a-Al2O3–crystalline Os3Hf interface, with 7 O/nm² at the interface by r²SCAN (remark: a learned potential made the glass; this method failed its lab check) -> effective gate work function φ_m,eff 4.813 eV
rhombohedral KLaO2(0001)/rhombohedral silver indium oxide (11-20) by r2SCAN+rVV10 with HSE06 band edges -> valence-band offset (KLaO2 minus AgInO2) 0.87 eV, conduction-band offset (KLaO2 minus AgInO2) 4.38 eV
tetragonal cadmium tin arsenide (100)/tetragonal zinc tin arsenide (100), coincidence cell 3 by r2SCAN+rVV10 with dielectric-dependent hybrid r2SCAN band edges (remark: not checked against measurements) -> valence-band offset (CdSnAs2 minus ZnSnAs2) -0.04 eV, conduction-band offset (CdSnAs2 minus ZnSnAs2) -0.48 eV
cubic TiIr3(100) on top of cubic carbon(100) by r2SCAN+rVV10 -> shortest distance across the interface 2.01 Å
Pm-3m CoGa(110) on Fm-3m K2Se(110) by r2SCAN+rVV10 with HSE06 band edges (remark: this method failed a lab check: a barrier's change between two metals on one substrate) -> n-type barrier height 1.28 eV, p-type barrier height 1.68 eV
gadolinium disilicide–zinc oxide (000-1) interface by r²SCAN -> specific interface energy γ_i -4.01 J/m²
SnS2 on In2Se3-tet by r2SCAN+rVV10 -> interlayer binding energy 11.88 meV/Å^2, separation between the two sheets 3.506 Å, interface dipole potential step 0.031 eV
Al3Sc(111) on LaAlO3(10−10) (rhombohedral perovskite structure) by r2SCAN+rVV10 -> separation between the metal and substrate slabs 1.54 Å
tungsten disilicide–boron arsenide (001) interface by r²SCAN -> specific interface energy γ_i 1.45 J/m²
α-cristobalite-type silica(001)–platinum(001) interface by r2SCAN+rVV10 with HSE06 band edges -> n-type barrier height 4.11 eV [experiment: Pt on SiO2 (amorphous): Schottky barrier for electrons 4.18 eV (film, 298 K, photoemission)]
a-Al2Mg2O5 on a gallium nitride substrate by dielectric-dependent PBE0 (remark: a learned potential made the glass) -> computed E_g of the dielectric 6.592 eV
fcc nickel(100) on top of antifluorite dirhodium phosphide (100) by r2SCAN+rVV10 -> work per unit area to separate the interface into two free surfaces 4.71 J/m², shortest distance across the interface 2.46 Å, work function of Ni minus that of Rh2P 0.35 eV